Calculations on a single Rh adatom on Re(0001) with r²SCAN+rVV10 yield a nearest-neighbour distance to Re at the saddle point for the most facile hop of 2.43 Å, a height h at the TS of the most favorable hop, above the top atom of the clean surface of 1.96 Å, a Bader charge in the transition state (TS) of the easiest hop of -0.37 e and a size of the adatom's Hirshfeld spin moment at the activated state of the easiest hop of 0.47 μ_B.